Computed values

Calculations on the etch step *GaF + HCl(g) → *GaF-Cl + H (on 1 N) (HCl splitting its H-Cl bond) on GaN(10-10) surface passivated with one fluorine atom on every top-layer gallium and one hydrogen atom on every top-layer nitrogen (lateral cell size: 0.99 nm²) with r²SCAN+rVV10 (remark: not checked against measurements; other bonds change too) yield a ΔE_min of the same dissociation, separated reactants → lowest product found, any bonding of 0.06 eV.

Calculations on the etch step *HfF4 + HF(g) → *HfF4-F + H (on 1 O) (HF splitting its H-F bond) on fluorinated monoclinic HfO2(-111), with 18.3 F per nm² (at a site where one Hf atom starts bonded to O at 1.96, O at 1.98, O at 2.22, F at 2.01, F at 2.05, F at 2.14, F at 2.34 Å, 1.31 nm² cell) with HSE06-D3(BJ)//r²SCAN+rVV10 (remark: not checked against measurements; an adsorbed atom ends beneath the surface; other bonds change too; the surface is metastable, as it has a lower form) yield an E_product − E_reactants for the same dissociation (reactants separated, product the lowest in energy found and possibly bonded otherwise than written) of -0.08 eV.

Calculations on the etch step *GaF + HF(g) → *GaF-F + H (on 1 O), where F is shared with Ga (HF splitting its H-F bond; once the site has reacted with 1 HF) on adsorbate-free β-Ga2O3(010) (lateral cell size: 1.37 nm²) with RPBE//r²SCAN+rVV10 (remark: not checked against measurements; other bonds change too; the surface is metastable, as it has a lower form) yield a ΔE_min of the same dissociation, separated reactants → lowest product found, any bonding of -0.95 eV.

Calculations on the etch step HF(g) → F (on 1 Al) + H (on 1 O), with the surface's O-Al and O-Al parted (HF splitting its H-F bond, starting over Al and O) on Al2O3 (amorphous, F coverage 7.2 nm⁻²) (lateral cell size: 1.11 nm²) with RPBE//r²SCAN+rVV10 (remark: not checked against measurements; one patch of a glass that a learned potential made; other bonds change too; the surface is metastable, as it has a lower form) yield a ΔE_min of the same dissociation, separated reactants → lowest product found, any bonding of -1.48 eV.